Q: What does r2SCAN+rVV10 give for the CsCl-type LaTl (221) surface?
A: The surface energy σ is 0.99 J/m².

Q: What does r²SCAN give for the Au3Ca2Ga5 (120) surface in Ibam?
A: The surface energy σ is 0.83 J/m².